Compound	Symmetry	System	expt.	Functional	Remark	Magnetic moment per atom [μ_B/atom]
BaGd2PdO5	P4/mbm	-	-	PBEsol	-	1.6
orthorhombic GaAl₃Pt₂Rh₄Ir₂Mn₄	Fmm2	-	-	WC	-	1.1
Co3Ni	Pmmn	-	-	r²SCAN+rVV10	-	1.5
tetragonal FeSrCa₂O₆	I4/m	-	-	HSE06	doubtful: the run may have ended in a false, metastable or unconverged electronic or spin state	0.3
orthorhombic CrIn₂TeO₈	Cmmm	(010) surface plane, 10.3-Å-thick slab	-	HSE06	-	0.2
tetragonal FeMo₂Ta₃	P4/mmm	(110) surface plane, 6.7-Å-thick slab	-	r²SCAN	-	0.3
tetragonal CoCaSb₂	P4/nmm	(101) surface plane, 7.8-Å-thick slab	-	MGGAC	-	0.6
ZrCrAlC	P-6m2	(11-20) surface, 7.7 Å film	-	BLYP	doubtful	0.2
monoclinic Sc₄YGd₃O₁₂	Pm	-	-	HSE06	-	1.1
monoclinic NiPd₂F₈	C2/m	(100) surface plane, 13.4-Å-thick slab	-	HSE06	not the ground state; doubtful	0.1
monoclinic VSi₂O₆	C2/c	(001) surface plane, 7.5-Å-thick slab	-	PBEsol	-	0.1
tetragonal NiFe₈	I4/mmm	(110) surface plane, 11.9-Å-thick slab	-	r²SCAN	-	2.6
monoclinic MnBaAs₂O₈	C2/m	(100) surface plane, 8.1-Å-thick slab	-	HISS	not the ground state	0.1
trigonal Co₅Fe	P-3m1	(10-10) surface plane, 10.2-Å-thick slab	-	HSE12s	doubtful: the cells may differ in a second way, such as a distortion that only some of them made, so their differences needn't come from the stated change	2.2
trigonal Cu₄NiCo	P3m1	-	-	r²SCAN	-	0.4
rhombohedral VZr₃S₈	R-3m	two-dimensional structure, 2L	-	LDA	-	0.1
PtNi2	C2/m	(010) surface, 3.7 Å film	-	PBEsol	-	0.6
hexagonal AlCuCe	P-62m	-	-	PBEsol+SOC	-	0.1
tetragonal PdCo₆	I4/mmm	-	-	r²SCAN	-	1.7
orthorhombic FeCdCs₄F₈	Cmmm	-	-	HSE06	-	0.3
trigonal Ni₈Co₃Fe	P-31m	(10-10) surface plane, 7.4-Å-thick slab	-	PBEsol	-	1.1
monoclinic Sm₃SbO₃	C2/m	(100) surface plane, 11.9-Å-thick slab	-	PBEsol	-	2.2
tetragonal NiMn₃	I4/mmm	(100) surface plane, 3.5-Å-thick slab	-	r²SCAN	-	3.3
ZrV2Te6	C2/m	sheet, 1 layer	-	rVV10	doubtful: the cells may differ in a second way, such as a distortion that only some of them made, so their differences needn't come from the stated change	0.3
orthorhombic Co₃Ir₃WTa	Amm2	-	-	LDA	-	0.0
tetragonal Al₄Pd₃Mn	P4/mmm	(110) surface plane, 8.4-Å-thick slab	-	r²SCAN	-	0.4
tetragonal Pt₂FeTa	I4/mmm	(100) surface plane, 5.7-Å-thick slab	-	HSE06	-	0.8
Mo4AlS8	I-4m2	(001) surface, 9.7 Å film	-	PBEsol	-	0.0
hexagonal SnAuU	P6₃/mmc	(11-20) surface plane, 5.0-Å-thick slab	-	PBEsol	-	1.0
rhombohedral PtCo	R3m	-	PtCo (tetragonal, P4/mmm): saturation moment per atom 1.18 μB (low temperature)	r²SCAN+rVV10	-	1.1
tetragonal CrBr₂	P4₂/mnm	(001) surface plane, 3.7-Å-thick slab	-	r²SCAN+rVV10	-	1.3
In₂Co	-	(101) slab, thickness ≈ 8 Å, Fe substituted for the outermost Co	-	vdW-DF2	-	0.4